DFT results

| Formula | Space group | System | Functional | Calculated band gap [eV] |
|---|---|---|---|---|
| RhPtCu4 | P4/mmm | - | WC | 0.0 |
| AlNiSc2 | P4/mmm | - | HSE06 hybrid DFT | 0.0 |
| SrCaAuAg | - | (110) film, about 8 Å thick, with Cu for the outermost Ag | DFT (PBEsol) | 0.0 |
| NiGeP3 | Cc | (010) facet, 21.1 Å thick film | HSE06 hybrid DFT | 0.0 |